Calculated properties

| formula | symmetry | system | method | remark | result |
|---|---|---|---|---|---|
| Mg3TiPd4 | P4/mmm | - | HSEsol | doubtful | electronic density of states near the Fermi level (within about 0.2 eV) 0.352 states/eV per atom |
| BiTeSe | C2/m | on the lattice of SbTeSe | PBEsol+D3(BJ) | - | electronic density of states near the Fermi level (within about 0.2 eV) 0.502 states/eV per atom |
| LaPdAg2 | No. 160 | on the lattice of LaPdCu2 | DFT-LDA | - | electronic density of states near the Fermi level (within about 0.2 eV) 0.449 states/eV per atom; avg. Fermi velocity vF 5.221 10⁵ m/s |
| Ba2Au4ZnGaIn2 | C222 | -1% biaxial strain in the (001) plane | GGA-PBEsol | - | electronic density of states near the Fermi level (within about 0.2 eV) 0.550 states/eV per atom; E_strain 0.497 meV atom⁻¹; average of the two in-plane principal stresses (tension taken as positive) -0.439 GPa |
| NiRhAl2 | No. 123 | - | BEEF-vdW | - | electronic density of states near the Fermi level (within about 0.2 eV) 0.561 states/eV per atom; avg. Fermi velocity vF 4.745 10⁵ m/s |
| Mn3Mo | No. 71 | -0.8% biaxial strain in the (001) plane | optB86b-vdW | - | electronic density of states near the Fermi level (within about 0.2 eV) 1.387 states/eV per atom; avg. Fermi velocity vF 2.452 10⁵ m/s; DOS spin polarization near EF 45.21 %; largest local magnetic moment (spin contribution) 1.499 μ_B |
| PbSi3Ge4 | No. 160 | -0.75% biaxial strain in the (0001) plane | v2-sregTM | - | electronic density of states near the Fermi level (within about 0.2 eV) 0.144 states/eV per atom |
| marcasite-type RuN2 | - | +4.5% uniaxial strain along [001], other dimensions held | HSE06 hybrid DFT | - | electronic density of states near the Fermi level (within about 0.2 eV) 0.210 states/eV per atom; E_strain 23.25 meV atom⁻¹; uniaxial stress (tension positive) 18.46 GPa |
| SrYSi4 | No. 119 | on the lattice of SrYAl4 | MS-B86bl | - | electronic density of states near the Fermi level (within about 0.2 eV) 0.433 states/eV per atom |
| Ta3FeRh2 | No. 123 | - | OFR2 | - | electronic density of states near the Fermi level (within about 0.2 eV) 0.958 states/eV per atom |
| Bi2S2Te | No. 139 | - | GGA-PBEsol | - | electronic density of states near the Fermi level (within about 0.2 eV) 0.316 states/eV per atom |
| Sc2Rh2Zn | No. 71 | - | WC | - | electronic density of states near the Fermi level (within about 0.2 eV) 0.543 states/eV per atom |
| Fe8Ga | No. 139 | - | r2SCAN meta-GGA | - | electronic density of states near the Fermi level (within about 0.2 eV) 0.564 states/eV per atom; DOS spin polarization near EF -41.72 %; largest local magnetic moment (spin contribution) 2.772 μ_B |
| Z phase (TaCrN) | - | +1% biaxial strain in the (100) plane, other dimensions held | GGA-PBEsol | - | electronic density of states near the Fermi level (within about 0.2 eV) 0.347 states/eV per atom; E_strain 4.828 meV atom⁻¹; average of the two in-plane principal stresses (tension taken as positive) 6.923 GPa |
| In3Ir2Ag | P4/mmm | - | r2SCAN meta-GGA | - | electronic density of states near the Fermi level (within about 0.2 eV) 0.330 states/eV per atom |
| AgInSeTe | No. 160 | - | r2SCAN meta-GGA | - | electronic density of states near the Fermi level (within about 0.2 eV) 0.051 states/eV per atom |
| ordered V2In0.5Al0.5C | No. 187 | - | HSE06 hybrid DFT | - | electronic density of states near the Fermi level (within about 0.2 eV) 0.438 states/eV per atom |
| Sc2Ru4BCSi2 | No. 38 | - | HSE06 hybrid DFT | - | electronic density of states near the Fermi level (within about 0.2 eV) 0.228 states/eV per atom |
| LaAgO3 | No. 167 | - | r2SCAN+D3(BJ) | - | electronic density of states near the Fermi level (within about 0.2 eV) 0.173 states/eV per atom |
| ScNbSn | No. 129 | - | OFR2 | - | electronic density of states near the Fermi level (within about 0.2 eV) 0.999 states/eV per atom |
| LaIr3Pt2 | No. 191 | - | DFT-LDA | - | electronic density of states near the Fermi level (within about 0.2 eV) 0.826 states/eV per atom |
| TaW2N3 | Cm | - | r2SCAN+D3(BJ) | - | electronic density of states near the Fermi level (within about 0.2 eV) 0.418 states/eV per atom |
| TaWMo2N4 | No. 38 | - | optPBE-vdW | - | electronic density of states near the Fermi level (within about 0.2 eV) 0.436 states/eV per atom |
| NbNi2In | Fm-3m | - | r2SCAN+rVV10 | - | electronic density of states near the Fermi level (within about 0.2 eV) 0.594 states/eV per atom; avg. Fermi velocity vF 3.513 10⁵ m/s |
| WNi3 | I4/mmm | - | GGA-PBEsol | - | electronic density of states near the Fermi level (within about 0.2 eV) 0.677 states/eV per atom; avg. Fermi velocity vF 3.133 10⁵ m/s; G_Hill 113.4 GPa; modulus of elasticity (Hill average) 299.3 GPa; C11 369.4 GPa; C12 250.0 GPa |
| LaCuAs | No. 194 | - | DFT-LDA | - | electronic density of states near the Fermi level (within about 0.2 eV) 0.800 states/eV per atom |
| ZrCoGe2Si2 | R3m | - | HSE06 hybrid DFT | - | electronic density of states near the Fermi level (within about 0.2 eV) 0.211 states/eV per atom |
| IrPdCuGa | No. 216 | at 10 GPa | DFT-LDA | - | electronic density of states near the Fermi level (within about 0.2 eV) 0.323 states/eV per atom; avg. Fermi velocity vF 5.984 10⁵ m/s |
| Ni3In2Bi | P6/mmm | - | AM05 | - | electronic density of states near the Fermi level (within about 0.2 eV) 0.671 states/eV per atom |
| NbWSSe3 | No. 156 | - | SOGGA | - | electronic density of states near the Fermi level (within about 0.2 eV) 0.508 states/eV per atom |
| Au2AgSn2 | No. 164 | - | r2SCAN meta-GGA | - | electronic density of states near the Fermi level (within about 0.2 eV) 0.327 states/eV per atom; intraband plasma frequency ωp (isotropic average) 6.682 eV; intraband plasma frequency ωp (E ∥ ab) 6.207 eV; c-axis unscreened plasma energy 7.543 eV; ⟨ρλ⟩ (orientational average) 12.79 10⁻¹⁶ Ω m²; ρ0λ within the basal plane 13.82 10⁻¹⁶ Ω m² |
| MgHf3As4 | Pm-3m | - | HISS | - | electronic density of states near the Fermi level (within about 0.2 eV) 0.234 states/eV per atom; G_Hill 76.43 GPa; modulus of elasticity (Hill average) 190.0 GPa; C11 287.6 GPa; C12 40.81 GPa; C44 54.89 GPa |